Calculated properties

Calculations on gaseous GeMeCl2 (name: dichloro(methyl)germanium) with G0W0@ωB97X-D3(BJ)//ωB97X-D3(BJ) (remark: not checked against measurements) yield a binding energy of occupied level 7 (counted from the highest, with levels of like energy grouped) of 13.0 eV, a binding energy of occupied level 8 (counted from the highest, with levels of like energy grouped) of 13.3 eV, a binding energy of occupied level 9 (counted from the highest, with levels of like energy grouped) of 13.5 eV, a binding energy of occupied level 10 (counted from the highest, with levels of like energy grouped) of 15.3 eV, a binding energy of occupied level 11 (counted from the highest, with levels of like energy grouped) of 16.9 eV and a binding energy of occupied level 12 (counted from the highest, with levels of like energy grouped) of 17.5 eV.
Calculations on an O atom (bonded to 3 Ga at 1.82 to 1.97 Å) in amorphous Ga-Zn-O with Ga:Zn = 5:1 (sample 4, generated by quenching, no defect introduced) with r2SCAN meta-GGA (remark: such values missed their lab check; a learned potential made the glass) yield a quadrupole coupling C_Q of ¹⁷O of 4.78 MHz and a field-gradient asymmetry η of 0.75.